First-principles data

## Au<sub>2</sub>Ag<sub>2</sub>K<sub>3</sub>Se<sub>2</sub> (P-3m1)
DFT-r2SCAN results
volume: 28 Å³/atom

## VSbO<sub>4</sub> (I4<sub>1</sub>/amd)
r²SCAN+rVV10 results
density: 4.90 g/cm³
energy above competing phases: 124 meV/atom
cohesive energy: 5.21 eV/atom
measured: VSbO4 (P42/mnm): density = 5980 kg/m³